First-principles data

formula; symmetry; system; method; remark; surface energy [J/m2]
(11-22)-oriented Mn3Fe2Ge3 surface; #193; -; DFT-r2SCAN; -; 1.30
CsI3; Pnma; (211) surface; r2SCAN+rVV10; -; 0.23
Mn3FeGa4; P4/mmm; (102) surface; DFT-r2SCAN; -; 1.31
PdSe (palladium(II) selenide); #84; (120) facet; DFT-r2SCAN; -; 0.74
(10-10)-oriented LiN2 surface; #194; -; r2SCAN+rVV10; -; 0.57
Na2ZnSiO4 (sodium zinc orthosilicate); #7; (011) facet; r2SCAN+rVV10; may be polar; 0.95
(210)-oriented NdAsTe surface; #62; -; r2SCAN+rVV10; -; 0.90
geikielite (MgTiO3); R-3; (0001) surface; r2SCAN+U; -; 1.21